Computed values

Crystal	System	Functional	Remark	Reactive adsorption energy relative to the gas-phase molecule (negative = exothermic) [eV]
Al(NMe2)3 adsorbed on amorphous SiO2 with 4.1 OH per nm²	coverage 0.69 per nm², reacted: AlC6H20N3 (with H2 from the surface, on O)	RPBE-D3//r2SCAN+rVV10	the same calculation in r2SCAN+rVV10 missed its lab check; one small patch, and a learned potential made the glass; counts from the monomer, though the vapour can be largely dimers; the surface is metastable, as it has a lower form; other products may be lower	-3.50